Within DD-PBE0 on HSE06 geometries, the gallium–chromium complex (Ga_{Si}–Cr_{i}) in c-elemental silicon (charge 0, spin 5/2, about C3v symmetry, nucleus: Si with 3 Si at 2.34 to 2.39 Å, 1 Ga at 2.47 Å and 1 Cr at 2.74 Å, 2.74 Å from the atom with the most spin, mean of 3 alike) (remark: the isotropic part lacks core polarization) is found to have an isotropic ²⁹Si hyperfine coupling a of 1.14 MHz and an axial ²⁹Si hyperfine coupling b (A∥ = a + 2b) of -1.71 MHz.
A substitutional iridium impurity at the silicon site in alpha-quartz silicon dioxide (charge -2, spin 1/2, about C1 symmetry, nucleus: Si with 4 O at 1.58 to 1.65 Å, 2.96 Å from the atom with the most spin) was studied in r²SCAN on HSE06 geometries (remark: the isotropic part lacks core polarization), where its isotropic ²⁹Si hyperfine coupling a equals -9.97 MHz and its axial ²⁹Si hyperfine coupling b (A∥ = a + 2b) equals -1.56 MHz.
Within r²SCAN on HSE06 geometries, a defect pair of a substitutional chlorine impurity at the carbon site and a substitutional vanadium impurity at the silicon site in 4H-carborundum (4H polytype, charge 0, spin 1, on the quasi-cubic site of C and the quasi-cubic site of Si, about Cs symmetry, nucleus: Si with 4 C at 1.84 to 1.90 Å, 3.17 Å from the atom with the most spin, mean of 2 alike) (remark: the isotropic part lacks core polarization) is found to have an isotropic ²⁹Si hyperfine coupling a of -8.04 MHz and an axial ²⁹Si hyperfine coupling b (A∥ = a + 2b) of -0.61 MHz.
A substitutional technetium impurity at the silicon site in β-trisilicon tetranitride (charge +1, spin 1, about Cs symmetry, nucleus: Si with 4 N at 1.71 to 1.75 Å, 2.95 Å from the atom with the most spin) was studied in r²SCAN on HSE06 geometries (remark: the isotropic part lacks core polarization), where its isotropic ²⁹Si hyperfine coupling a equals -18.1 MHz and its axial ²⁹Si hyperfine coupling b (A∥ = a + 2b) equals -1.38 MHz.
Within HSE, a substitutional manganese impurity at the silicon site in zinc blende SiGe (an ordered alloy, charge 0, spin 3/2, about C3v symmetry, nucleus: Si with 4 Ge at 2.37 to 2.40 Å, 4.01 Å from the atom with the most spin, mean of 3 alike) (remark: may be spin-contaminated; sensitive to the k-mesh; the isotropic part lacks core polarization) is found to have an isotropic ²⁹Si hyperfine coupling a of -7.91 MHz and an axial ²⁹Si hyperfine coupling b (A∥ = a + 2b) of -0.76 MHz.